Computed values

GdTi<sub>4</sub>Fe<sub>5</sub> (space group P4/m), (130)-oriented surface
functional: r²SCAN
surface energy: 1.83 J/m²

SrBiCoSbO<sub>6</sub> (space group R3)
functional: r²SCAN+U
volume: 12.9 Å³ per atom

Ir<sub>4</sub>Si<sub>3</sub> (space group I-43d)
functional: r²SCAN
net moment: 0.00 μB per atom

BaSrLaSc<sub>2</sub>AlO<sub>8</sub> (space group Pc)
functional: HSE06
calculated least direct gap: 5.15 eV

Rh2OS2 (space group P21/c)
functional: r²SCAN+rVV10
net moment: 0.00 μB per atom

Cu<sub>2</sub>Ge<sub>2</sub>O<sub>5</sub> (space group P2/m)
functional: r²SCAN
net moment: 0.00 μB per atom

BaCrRuH6 (space group Cc)
functional: HSE06
mean altermagnetic splitting in HSE06: 0.122 eV

Cs<sub>4</sub>MnFe<sub>3</sub>O<sub>8</sub> (space group C2)
functional: HSE06
largest atomic moment: 3.72 μB
magnetisation: 0.00 T
lead of parallel spins over the best other order: -250 meV per magnetic atom

BaCrHfO<sub>6</sub> (space group P-1)
functional: r²SCAN
volume: 15.2 Å³ per atom

CoNiCu<sub>3</sub> (space group R3m)
functional: r²SCAN
energy of formation: 0.04 eV per atom

YBiO (space group P4/nmm)
functional: r²SCAN+rVV10
density: 7.80 g/cm³
energy above competing phases: 40 meV/atom
cohesive energy: 5.70 eV/atom
states at Fermi level: 0.18 per eV per atom

HgGaTeSeI (space group Cm)
functional: r²SCAN+rVV10
volume: 31.7 Å³ per atom

Zr2N (space group I41/amd), no spin
functional: r²SCAN
density: 6.62 g/cm³
cohesive energy: 6.76 eV/atom
states at Fermi level: 0.412 per eV per atom

Mn4O5(OH)3 (space group P1)
functional: r²SCAN+U
shear modulus: 85 GPa
Young's modulus: 209 GPa

Zn<sub>2</sub>N (space group R-3m)
functional: r²SCAN
volume: 12.7 Å³ per atom

cementite-type tricobalt carbide
functional: r²SCAN
lead of the best altermagnetic order over the best other: -80.4 meV per magnetic atom

CaCo<sub>2</sub>N<sub>2</sub> (space group P-3m1), (10-10)-oriented surface
functional: r²SCAN
surface energy: 0.59 J/m²

Fe11O16 (space group Cmc21)
functional: r²SCAN+U
net moment: 0.52 μB per atom

Ba2La2NiAs4 (space group P21/c)
functional: r²SCAN
energy of formation: -1.33 eV per atom

Ga<sub>3</sub>O<sub>4</sub> (space group C2/m)
functional: r²SCAN
energy of formation: -1.96 eV per atom

Mn<sub>2</sub>CrSbS<sub>6</sub> (space group Cc)
functional: r²SCAN+rVV10
density: 3.89 g/cm³
energy above competing phases: 48 meV/atom
cohesive energy: 3.96 eV/atom
states at Fermi level: 0.15 per eV per atom

Rh2O3(II)-type iron(III) oxide (space group Pbcn)
functional: r²SCAN+U
net moment: 0.00 μB per atom
measured: Fe2O3 (γ): saturation moment per atom = 0.46 μB

Ti<sub>2</sub>Ni<sub>3</sub>Bi<sub>3</sub> (space group P-31m)
functional: r²SCAN+rVV10
density: 9.68 g/cm³
cohesive energy: 4.23 eV/atom
states at Fermi level: 0.663 per eV per atom

Ga2SiTe5 (space group Cc)
functional: r²SCAN+rVV10
density: 5.29 g/cm³
energy above competing phases: 23 meV/atom
cohesive energy: 3.17 eV/atom

TcNiSi<sub>2</sub> (space group P2<sub>1</sub>)
functional: r²SCAN
bulk modulus: 215 GPa

Ta<sub>3</sub>N<sub>4</sub> (space group I-43d)
functional: r²SCAN
energy of formation: -0.83 eV per atom

V<sub>4</sub>MnFe<sub>3</sub> (space group Im-3m), (211)-oriented surface
functional: r²SCAN
surface energy: 2.62 J/m²

Ni8Ga7Ge (space group R3), (2-1-16) surface, no spin
functional: r²SCAN
surface energy: 1.60 J/m²

TiFeSb (space group F-43m), double counting: fixed, bands: r2scan, kelvin: 600
functional: r²SCAN+DMFT at 600 K with a fixed double counting, paramagnetic
paramagnet's gap by DMFT: 0.0 eV
paramagnet's largest lasting local moment along one axis by DMFT: 1.03 μB
largest instantaneous local moment along one axis by DMFT: 1.87 μB

VPdCuP<sub>2</sub> (space group Pnma)
functional: r²SCAN+rVV10
volume: 13.8 Å³ per atom

InTaS4 (space group P21)
functional: r²SCAN+rVV10
energy of formation: -0.62 eV per atom

Sc<sub>3</sub>Zr<sub>2</sub>Co<sub>4</sub>Pd<sub>6</sub>Al<sub>5</sub> (space group I-4m2), (114)-oriented surface
functional: r²SCAN
surface energy: 1.97 J/m²